Simulation summary

| compound | symmetry | method | result |
|---|---|---|---|
| Gd3O4Br | Cmcm | r²SCAN | theoretical Eg^dir 4.52 eV |
| HfTiMoPt | F-43m | r²SCAN | Bader partial charge averaged over Hf sites 1.49 e; Bader partial charge averaged over Ti sites 1.39 e; Bader partial charge averaged over Mo sites -0.73 e; Bader partial charge averaged over Pt sites -2.15 e |
| C14H14CoN8O2 | P21/c | r2SCAN+rVV10 | TN 46 K; mean-field ordering temperature 111 K; Curie-Weiss temperature θCW -111 K; total magnon bandwidth W_mag 19 meV; maximum magnon velocity 12 km/s |
| Ba₂InTe₄ | P1̄ | r2SCAN+rVV10 | dNN(In–Te) 2.73 Å; shortest Te–Te bond length 2.79 Å; dNN(Ba–Te) 3.44 Å |